Calculated properties

With PBEsol on r2SCAN geometries, we obtain for vacancy-assisted niobium migration in orthorhombic IrSi (Pnma, orthorhombic) (substitutional on the Ir site, paired with an Ir vacancy, b < a < c setting) (remark: the same calculation in r2SCAN missed its lab check; an upper bound) a diffusion activation energy at constant vacancy concentration of 2.81 eV. Calculations on Os migration by the vacancy mechanism in RuSi (Pm-3m) (on Ru's site, paired with a vacancy of Ru) with RPBE on r2SCAN geometries (remark: the same calculation in r2SCAN missed its lab check; sensitive to the numerical settings) yield a diffusion activation energy at constant vacancy concentration of 4.15 eV. With PBEsol on r2SCAN geometries, we obtain for Fe migration by the vacancy mechanism in TaB2 (P6/mmm) (on Ta's site, paired with a vacancy of Ta) (remark: the same calculation in r2SCAN missed its lab check; an upper bound) a diffusion activation energy at constant vacancy concentration of 5.16 eV. With RPBE on r2SCAN geometries, we obtain for vacancy-assisted zinc migration in trigonal Ni2Al3 (P-3m1, trigonal) (substitutional on the Al site, paired with V_Al) (remark: the same calculation in r2SCAN missed its lab check; an upper bound) a diffusion activation energy at constant vacancy concentration of 0.67 eV.